Computed values

Formula, Space group, System, Functional, Atomic spin population (Voronoi partitioning) [electrons]
monoclinic HfO2, P21/c, "Se on O's site, charge -1, spin 1/2, on the O site with 3 Hf at a mean 2.08 Å, about C1 symmetry, nucleus: Hf with 7 O at 2.05 to 2.27 Å, 3.09 Å from the atom with the most spin", PBEsol on HSE06 geometries, 0.151